First-principles data

At the MS-PBEl level, h-TiAl₂ shows a density of electronic states g(E) within roughly 0.4 eV on either side of the Fermi level of 0.458 states/eV per atom.

At the HSEsol level, Sr₆Mg₂N (space group Fm3̄m) shows a density of electronic states g(E) within roughly 0.4 eV on either side of the Fermi level of 0.785 states/eV per atom.

According to DFT (LDA), Ru₂Ge₃ (space group I4/mmm) has a density of electronic states g(E) within roughly 0.4 eV on either side of the Fermi level of 0.780 states/eV per atom, a spin polarisation near the Fermi level of 2.25 % and a maximum atom-resolved spin moment of 0.285 μB.

According to DFT (LDA), Nb₆AlGaC₂ (space group Amm2) has a density of electronic states g(E) within roughly 0.4 eV on either side of the Fermi level of 0.463 states/eV per atom.

At the DFT (r2SCAN) level, La₂FePd₃As₄ (space group C222) (remark: not the ground state) shows a density of electronic states g(E) within roughly 0.4 eV on either side of the Fermi level of 0.415 states/eV per atom, a spin polarisation near the Fermi level of -18.94 % and a maximum atom-resolved spin moment of 2.889 μB.

At the HSE12s level, the Cd_{Au} defect in BaMg₂AuSi (space group I4mm) (sublattice concentration 1/5) shows a density of electronic states g(E) within roughly 0.4 eV on either side of the Fermi level of 0.361 states/eV per atom.

According to HISS, HfZr₅AlAs₂ (space group Amm2) has a density of electronic states g(E) within roughly 0.4 eV on either side of the Fermi level of 0.259 states/eV per atom and an energy of mixing ΔE_mix (reference states: Zr₆AlAs₂ and Hf₆AlAs₂, both in space group P6̄2m) of 14.86 meV per atom.

According to DFT (LDA), a vanadium atom occupying a molybdenum lattice site (next to 6 Mo and 2 Nb) in NbW₃Mo₈ (space group Cmmm) (12.5% V-doped) has a density of electronic states g(E) within roughly 0.4 eV on either side of the Fermi level of 0.540 states/eV per atom.

At the HSE12s level, Ta₄W₅ (space group I4/mmm) shows a density of electronic states g(E) within roughly 0.4 eV on either side of the Fermi level of 0.603 states/eV per atom.

At the hybrid DFT (HSE06) level, the S_{N} defect (next to 6 Ta) in Ta₃MoN₂ (space group P3m1) (sublattice concentration 1/8) shows a density of electronic states g(E) within roughly 0.4 eV on either side of the Fermi level of 0.448 states/eV per atom.

At the DFT (PBEsol) level, the Zn_{Au} defect (site 6 of 7) in Au₁₃Cu₂ (space group P1̄) (sublattice concentration 1/26) shows a density of electronic states g(E) within roughly 0.4 eV on either side of the Fermi level of 0.291 states/eV per atom.

At the hybrid DFT (HSE06) level, Zn6InGa8 (space group R-3) shows a density of electronic states g(E) within roughly 0.4 eV on either side of the Fermi level of 0.291 states/eV per atom.

At the HSE06+D3(BJ) level, Se substituting for Te in Hf3S5Te (space group P3m1) (1 in 4) (remark: doubtful) shows a density of electronic states g(E) within roughly 0.4 eV on either side of the Fermi level of 0.115 states/eV per atom.

At the BEEF-vdW level, the Pt_{Co} defect (site 1 of 3) in Sc₆IrCo₅ (space group C2/m) (sublattice concentration 1/15) shows a density of electronic states g(E) within roughly 0.4 eV on either side of the Fermi level of 0.459 states/eV per atom, a spin polarisation near the Fermi level of 21.02 % and a maximum atom-resolved spin moment of 0.533 μB.

At the r2SCAN+rVV10 level, the Alᵢ× defect in CoPt₂Al₄ (space group R3̄m) (28-atom simulation cell) shows a density of electronic states g(E) within roughly 0.4 eV on either side of the Fermi level of 0.252 states/eV per atom, a spin polarisation near the Fermi level of 28.52 %, a total magnetic moment per cell of 2.583 μB and a maximum atom-resolved spin moment of 1.215 μB.

At the hybrid DFT (HSE06) level, the Ge_{Si} defect (4-fold site) in Zr₂NiSi₂ (space group C2/m) (sublattice concentration 1/12) shows a density of electronic states g(E) within roughly 0.4 eV on either side of the Fermi level of 0.387 states/eV per atom.

According to DFT (PBEsol), the Cd_{Au} defect (next to 8 Au, 3 In and 1 Pd) in PdAu₃In₂ (space group C2/m) (sublattice concentration 1/18) has a density of electronic states g(E) within roughly 0.4 eV on either side of the Fermi level of 0.315 states/eV per atom.

According to HSEsol+SOC, the Zr_{Ti} defect (site 3 of 3) in Ti₃CrAl₂C₂ (space group P3m1) (sublattice concentration 1/12) has a density of electronic states g(E) within roughly 0.4 eV on either side of the Fermi level of 0.326 states/eV per atom.

At the r2SCAN-L level, MgTi₂Sn (space group P4/mmm) shows a density of electronic states g(E) within roughly 0.4 eV on either side of the Fermi level of 0.980 states/eV per atom.

At the OFR2 level, Ag substituting for Ti in TiNbCo4Al2 (space group P-4m2) (1 in 4) shows a density of electronic states g(E) within roughly 0.4 eV on either side of the Fermi level of 0.771 states/eV per atom.

According to OFR2, the S_{O} defect (5-fold site) in Ba₂YZrO₆ (space group C2/m) (sublattice concentration 1/18) has a density of electronic states g(E) within roughly 0.4 eV on either side of the Fermi level of 0.850 states/eV per atom.

At the HSE12s level, the V_{La}× defect in La₂Pd₃RuGe₄ (space group P4̄m2) (30-atom simulation cell) shows a density of electronic states g(E) within roughly 0.4 eV on either side of the Fermi level of 0.366 states/eV per atom.

According to DFT (LDA), the Ta_{V} defect (site 2 of 4) in ZrNb₃V₈ (space group P3m1) (sublattice concentration 1/24) has a density of electronic states g(E) within roughly 0.4 eV on either side of the Fermi level of 1.162 states/eV per atom.

According to r2SCAN+rVV10, Co5NiAl6 (space group P2/m) has a density of electronic states g(E) within roughly 0.4 eV on either side of the Fermi level of 0.512 states/eV per atom.